Calculated properties

With PBEsol, we obtain for Si3Ge2Sn (P3m1) a cell volume per atom of 23 A^3/atom.
Calculations on MgBe₂P₂ (P-3m1, #164) (uniaxial [11-20] strain of -1.6%) with LDA yield a static dielectric constant κ of 16.
With PBE+D3(BJ), we obtain for TaPt₃S₆Se₂ (P2/m, #10) (+2% isotropic strain within the (100) plane) an a-axis lattice constant of 5.090 angstrom, a b-axis lattice constant of 3.633 angstrom, a unit-cell edge length c of 12.45 angstrom, a ρ_calc of 8.056 g/cm3, an average distance from each atom to its closest neighbor of 2.441 angstrom and a shortest center-to-vertex distance in the Pt coordination polyhedron of 2.395 angstrom.
Calculations on CuAu-ordered CuInSe₂ (2 GPa) with PBE yield a lowest zone-centre optic mode frequency (negative when imaginary) of 47.18 1/cm.